DFT results

Si2N2O, recoiling Si atom, sinoite structure, axes c < b < a, bonded to 3 N and 1 O, 200-atom cell at 0 K, kicked along [0.15 0.22 -1], 48° from pointing at a bonded neighbour, on a line that passes 0.8 Å from the N atom 3.1 Å ahead, one trajectory after a recoil of 61.6 eV
functional: HSE06 on r2SCAN geometries
remark: not checked against measurements
stored energy of the relaxed damage: 6.54 eV

α-cristobalite SiO₂(101) with a single-silanol density of 4.9 nm⁻², band of the C-C stretch of CH2 bonded to two C (mixed with the rock of CH2 bonded to two C; wag of CH2 bonded to two C; the highest in wavenumber of 4 such; one mode per cell) at the reacting site after the step O-H* + Ir(EtCp)(cod) → O-Ir(cod)* + EtCpH (cod = 1,5-cyclooctadiene), cell area 1.6 nm²
functional: rev-vdW-DF2
remark: such values missed their lab check in r2SCAN+rVV10; the product may have lower forms
vibrational frequency in the harmonic approximation: 1073 cm⁻¹

fluorine incorporated in place of oxygen in a low-density amorphous InGaZnO₄ network (mass density 5.24 g/cm³), at an O site with original Zn–O bonds of 1.99 and 2.00 Å and In–O bonds of 2.05 and 2.16 Å
functional: DD-PBE0
remark: a learned potential made the glass; not checked against measurements; one site in one model; includes a lasting rearrangement of the glass
Fermi level, counted upwards from the conduction band minimum, at which the ion takes two electrons and parts into a neutral O vacancy and a distant ion (charge +1): 0.05 eV

gas-phase abstraction Rh(EtCp)(chd) + H → Rh(cyclo[CH2CHCHCHCHCH])(EtCp) + H2, chd: 1,3-cyclohexadiene
functional: transition-state theory with Eckart tunneling on PBE0-D3(BJ)//ωB97X-D3(BJ)
remark: not checked against measurements
log₁₀ of the rate coefficient in cm³ molecule⁻¹ s⁻¹ at 100 °C in the high-pressure limit: -10.9
log₁₀ of the rate coefficient in cm³ molecule⁻¹ s⁻¹ at 200 °C in the high-pressure limit: -10.8
log₁₀ of the rate coefficient in cm³ molecule⁻¹ s⁻¹ at 300 °C in the high-pressure limit: -10.8
log₁₀ of the rate coefficient in cm³ molecule⁻¹ s⁻¹ at 400 °C in the high-pressure limit: -10.7